SrPtSi3 in I4mm, #107
functional: DFT (r2SCAN)
average volume per atom: 18.5 Å3/atom